crystal & symmetry & system & method & remark & result & lab value \\
\hline
Ca3Zn3B2N6 & I4mm, no. 107 & - & GGA-PBEsol & doubtful: it includes the strain energy of another functional's geometry & enthalpy of formation -0.79 eV per atom & - \\
RhCo & P-6m2, no. 187 & - & GGA-PBEsol & - & enthalpy of formation 0.07 eV per atom & - \\
Ga4Al2P5N & C2, no. 5 & - & r2SCAN meta-GGA & - & mean atomic volume 18.4 A^3/atom & - \\
Si3Ge2Sn & Imm2, no. 44 & (100) slab, 6.1 Å film, hydrogen-capped & HSE06 hybrid DFT & - & ionization potential 5.02 eV & - \\
W2MoSi6 & C222, no. 21 & (001) slab, 13.1 Å film & DFT-LDA & - & ⟨dNN⟩ 2.494 Å; separation of the film's two opposite outermost atomic planes 11.05 Å; minimum interatomic distance 2.423 Å & - \\
face-centered cubic platinum & - & (001) slab, 3.9 Å film & LDA (VWN)+SOC & - & calculated band gap 0.00 eV & bulk Pt (Fm-3m): band gap = 0 eV (a metal, no gap) \\
MgZnSi2O6 & R3 & - & GGA-PBE & - & static dielectric constant ε0 12.1 & - \\
BaSi2 & I41/amd & - & GGA-PBEsol & - & calculated band gap 0.00 eV & BaSi2 (orthorhombic, BaSi2 type, Pnma): band gap = 1.3 eV (300 K, indirect; one of two listed values) \\